DFT (r2SCAN) gives the (1 0 0) facet of Ir2Sr3O7 (space group C2/c, monoclinic) a specific surface energy of 0.64 J/m^2. DFT (r2SCAN) predicts that the (10-14) facet of IrOsY (space group R-3m, rhombohedral) has a specific surface energy of 2.21 J/m^2. DFT (r2SCAN) gives the (0 0 1) facet of Zr4Ge3Si5 (space group I-4m2, tetragonal) a specific surface energy of 1.26 J/m^2. r2SCAN+rVV10 gives the (1 0 1) facet of Sc3Ge6SbTe12 (space group P-1, triclinic) a specific surface energy of 0.43 J/m^2. DFT (r2SCAN) gives the (110) surface of Ca3Mg8RuRh3 (space group I4/mmm) a specific surface energy of 0.98 J/m^2. DFT (r2SCAN) gives the (1 1 0) facet of Zn3Mg12TlSe16 (space group I-43m, cubic) a specific surface energy of 0.54 J/m^2. r2SCAN+rVV10 gives the (1 0 0) facet of MgSnO4H2 (space group C2/m, monoclinic) a specific surface energy of 0.54 J/m^2. r2SCAN+rVV10 predicts that the (10-12) facet of AlTl4Br3Cl4 (space group P6_3, hexagonal) has a specific surface energy of 0.22 J/m^2. r2SCAN+rVV10 gives the (1 0 7) facet of Zn5Ba4As4O3 (space group I-4m2, tetragonal) (remark: may be polar) a specific surface energy of 0.75 J/m^2. DFT (r2SCAN) predicts that the (2 2 1) facet of BeCu3Mg2 (space group P4_332, cubic) has a specific surface energy of 1.57 J/m^2. DFT (r2SCAN) gives the (2 1 -1) facet of Cu2NdO4 (space group C2/c, monoclinic) (remark: may be polar) a specific surface energy of 1.21 J/m^2. r2SCAN+rVV10 gives the (100) surface of BaRh2Bi2 (space group P21/m) a specific surface energy of 0.86 J/m^2. DFT (r2SCAN) gives the (1 1 4) facet of Ni4GeB (space group Pnma, orthorhombic) (spin-restricted) a specific surface energy of 1.77 J/m^2. DFT (r2SCAN) predicts that the (0001) facet of CrSc3O6 (space group R-3, rhombohedral) has a specific surface energy of 1.60 J/m^2. DFT (r2SCAN) gives the (1 0 0) facet of W4VGe3 (space group I4/mcm, tetragonal) a specific surface energy of 1.69 J/m^2. DFT (r2SCAN) gives the (001) surface of ReAlGe (space group I4mm) (remark: may be polar) a specific surface energy of 2.06 J/m^2. DFT (r2SCAN) gives the (1 0 1) facet of CoLaSi3 (space group I4mm, tetragonal) (spin-restricted) a specific surface energy of 1.44 J/m^2. DFT (r2SCAN) gives the (110) surface of Co4GaAl3 (space group Im-3m) a specific surface energy of 2.13 J/m^2. DFT (r2SCAN) gives the (1 1 6) facet of D022 Pt3Ta (space group I4/mmm, tetragonal) a specific surface energy of 2.35 J/m^2. r2SCAN+D4 gives the (0 0 1) facet of Cu2BiSbSe4 (space group Pmn2_1, orthorhombic) a specific surface energy of 0.31 J/m^2. r2SCAN+U+rVV10 predicts that the (11-23) facet of Cu5CsO3 (space group R-3m, rhombohedral) (remark: perhaps lowered by a distortion) has a specific surface energy of 0.67 J/m^2. DFT (r2SCAN) gives the (1 1 0) facet of Sn4Ca12NaSbTe18 (space group P4mm, tetragonal) a specific surface energy of 0.31 J/m^2. DFT (r2SCAN) predicts that the (0001) facet of Hg6Zr6C5 (space group P-6m2, hexagonal) has a specific surface energy of 0.23 J/m^2. DFT (r2SCAN) predicts that the (11-1) surface of Sc2WC2 (space group C2/c) has a specific surface energy of 2.16 J/m^2. DFT (r2SCAN) predicts that the (102) surface of PtGaSi (space group P4/nmm) has a specific surface energy of 1.23 J/m^2. DFT-PBEsol predicts that the (10-10) surface of WC-type NbN (space group P-6m2) has a specific surface energy of 2.86 J/m^2. r2SCAN+rVV10 predicts that the (1 1 0) facet of Pt2Rh (space group Immm, orthorhombic) has a specific surface energy of 2.20 J/m^2. DFT (r2SCAN) predicts that the (0 2 1) facet of SnNi6Sb (space group Pmm2, orthorhombic) (spin-restricted) has a specific surface energy of 1.51 J/m^2. DFT (r2SCAN) predicts that the (1 1 2) facet of Al6Co (space group Cmcm, orthorhombic) (spin-restricted) has a specific surface energy of 1.02 J/m^2. r2SCAN+rVV10 gives the (010) surface of AgHIF (space group Cmc21) a specific surface energy of 0.11 J/m^2. DFT (r2SCAN) predicts that the (3 1 -2) facet of Sn5Ni4CoZr3Sc2 (space group C2, monoclinic) has a specific surface energy of 1.79 J/m^2. DFT (r2SCAN) predicts that the (11-21) facet of C40 tungsten disilicide has a specific surface energy of 2.05 J/m^2.